At the r2SCAN+rVV10 level, the band of the Si-O stretch of OH bonded to Si (mixed with the bend of OH bonded to Si; motion of the slab's own bonds; 5 modes per cell) at the reacting site before the step O-H* + Ru(EtCp)(dmpd) → O-Ru(dmpd)* + EtCpH (dmpd = 2,4-dimethylpentadienyl) on alpha-cristobalite SiO2 (101) surface carrying 4.9 × 10¹⁴ single silanols/cm² (1.6 nm² cell) (remark: not checked against measurements) shows an IR intensity per cell with the field normal to the surface of 370 km/mol. According to DFT-PBEsol, the band of the Si-H stretch of SiH bonded to three Si (one mode per cell) at the reacting site before the step Cl* + H* → HCl(g) (at two top atoms that face each other across a trough (Ge-Cl and Ge-H)) on otherwise H-saturated Si(110) surface (1.3 nm² cell) (remark: not checked against measurements; rough, from few k-points) has an in-plane IR intensity per cell (x + y) of 27 km/mol.